Computed values

| Formula | Space group | Case | Functional | Remark | Result |
|---|---|---|---|---|---|
| Hf$_{4}$Co$_{7}$Ge$_{6}$ | Im-3m, #229 | In$_{Hf}$ defect, 1 out of 8 | DFT-r2SCAN | - | near-Fermi-level density of states (DOS, window half-width ≈ 0.4 eV) 0.470 states/eV per atom |
| Cs$_{5}$HBr$_{4}$ | I4/mmm, #139 | (110) face, film 10.7 angstroms in thickness | DFT-PBEsol | - | ionization energy 3.69 eV |
| Ga$_{2}$Al$_{3}$As$_{2}$Sb$_{3}$ | R3m, #160 | - | DFT-r2SCAN | - | lattice parameter a 4.225 Å; unit-cell edge length c 51.73 Å |
| BaLaAl$_{2}$Ge$_{2}$ | P-3m1, #164 | Vac$_{Al}^{×}$ defect, 54-atom simulation cell | DFT-r2SCAN | doubtful: the cells may differ in a second way, such as a distortion that only some of them made, so their differences needn't come from the stated change | maximum atomic displacement in the host lattice 0.157 Å |